PET-OMat-S (machine-learned potential) run on ordered PbS0.25Te0.75 (C2/m) finished: formation energy = -0.43 eV per atom
WC run on barium lead strontium oxide (Ba2PbSrO4) (P4/mmm) finished: formation energy = -2.24 eV per atom
LDA run on LiGeN (P6_3mc) (remark: doubtful: it includes the strain energy of another functional's geometry) finished: formation energy = -0.51 eV per atom
r²SCAN run on V6IrGe (Pm-3) finished: formation energy = -0.45 eV per atom
PET-OMAD-S (machine-learned potential) run on LaGa2Al4 intermetallic (Cmmm) finished: formation energy = -0.24 eV per atom
GGA-PBEsol run on palladium nickel oxide (PdNiO2) (R-3m) finished: formation energy = -0.72 eV per atom
revTPSS run on BeGeP2 (I-42d) (remark: doubtful: it includes the strain energy of another functional's geometry) finished: formation energy = -0.27 eV per atom
PET-OMat-S (machine-learned potential) run on Cd3Hg3Se5Te (P3m1) finished: formation energy = -0.39 eV per atom
LDA run on CuSc2ZrO (P4/mmm) finished: formation energy = -1.41 eV per atom
WC run on ScPtNiZn intermetallic (I-4m2) (remark: doubtful: it includes the strain energy of another functional's geometry) finished: formation energy = -0.72 eV per atom
PET-OMat-S (machine-learned potential) run on La2AgSn intermetallic (Fm-3m) finished: formation energy = -0.56 eV per atom
AM05 run on TiSi3C4 (P3m1) (remark: doubtful: it includes the strain energy of another functional's geometry) finished: formation energy = -0.13 eV per atom
PET-MAD-S 1.6 (machine-learned potential) run on Cd2Be2STe3 (P3m1) finished: formation energy = -0.44 eV per atom
r²SCAN run on barium strontium palladium arsenide (BaSrPd2As2) (P-3m1) finished: formation energy = -1.08 eV per atom
LDA run on hafnium zirconium tin selenide (HfZrSnSe6) (P312) (remark: doubtful: it includes the strain energy of another functional's geometry) finished: formation energy = -0.93 eV per atom
SCAN run on AgCuZnAl intermetallic (P4mm) finished: formation energy = -0.15 eV per atom
HSE run on KMnO2 (P2/c) (remark: doubtful: it includes the strain energy of another functional's geometry) finished: formation energy = -1.78 eV per atom
LDA run on aluminum phosphide (AlP3) (R-3m) (remark: doubtful: it includes the strain energy of another functional's geometry) finished: formation energy = -0.27 eV per atom
HSE run on Sn3S4Te2 (P-3m1) (remark: doubtful: it includes the strain energy of another functional's geometry) finished: formation energy = -0.19 eV per atom
HSE run on Nb2ZnC (P63/mmc) (remark: doubtful: it includes the strain energy of another functional's geometry) finished: formation energy = -0.50 eV per atom
HSE run on scandium gold silicide (ScAuSi) (F-43m) (remark: doubtful: it includes the strain energy of another functional's geometry) finished: formation energy = -0.72 eV per atom
GGA-PBEsol run on CaScSeS (R3m) finished: formation energy = -1.96 eV per atom
GGA-PBEsol run on HfCuSn intermetallic (P-6m2) finished: formation energy = -0.29 eV per atom
PET-MAD-S 1.6 (machine-learned potential) run on BaSr2MgAg2 (I4mm) finished: formation energy = -0.18 eV per atom